harmonic transition-state theory on optB88-vdW//rev-vdW-DF2 run on MoO₂(CH₃)Cl* + H* → MoO₂Cl* + CH₄* on Mo(110) (remark: the same calculation in rev-vdW-DF2 missed its lab check on barriers; the saddle is only one stage's, and another may be higher; DFT didn't follow the whole path) finished: log₁₀(k_1/s⁻¹), forward step, per site with θ = 1 for each adsorbed reactant, T = 200 °C = 3.7, log₁₀(k_1/s⁻¹), forward step, per site with θ = 1 for each adsorbed reactant, T = 300 °C = 5.5, log₁₀(k_1/s⁻¹), forward step, per site with θ = 1 for each adsorbed reactant, T = 400 °C = 6.8, log₁₀(k_−1/s⁻¹), reverse step, per site with θ = 1 for each reacting adsorbate, T = 300 °C = 5.1
harmonic transition-state theory on optB88-vdW//rev-vdW-DF2 run on reaction Al(Me-amd)(CH3)* → Al(Me-amd)* + CH3* on Ru(10-11), Me-amd: N,N'-dimethylacetamidinate (remark: the same calculation in rev-vdW-DF2 missed its lab check on barriers) finished: log10 of the rate constant of the forward reaction in s⁻¹ at 200 °C = 5.3, log10 of the rate constant of the forward reaction in s⁻¹ at 300 °C = 6.3, log10 of the rate constant of the forward reaction in s⁻¹ at 400 °C = 7.0, log₁₀(k_−1/s⁻¹), reverse step, per site with θ = 1 for each reacting adsorbate, T = 300 °C = 5.8